{"formula": "HfZrO4", "sg": "Pc, #7", "case": "N in an interstitial position (N(i)), polar orthorhombic phase, Hf and Zr in alternate (001) planes, charge -2, spin 1/2, about C1 symmetry, nucleus: Zr with 1 N at 2.11 Å and 7 O at 2.14 to 2.61 Å, 2.11 Å from the atom with the most spin", "xc": "PBEsol on HSE06 geometries", "remark": "this charge is never the stable one", "quadrupole coupling eQVzz/h of ⁹¹Zr [MHz]": 40.0, "net spin on the atom (in its Voronoi cell) [electrons]": -0.001}
{"formula": "m-ZrO2", "case": "vacancy on the Zr sublattice (VZr), charge -3, spin 1/2, about C1 symmetry, nucleus: Zr with 7 O at 1.96 to 2.32 Å, 4.68 Å from the atom with the most spin", "xc": "PBEsol on HSE06 geometries", "remark": "this charge is never the stable one", "quadrupole coupling eQVzz/h of ⁹¹Zr [MHz]": -39.7, "net spin on the atom (in its Voronoi cell) [electrons]": 0.001}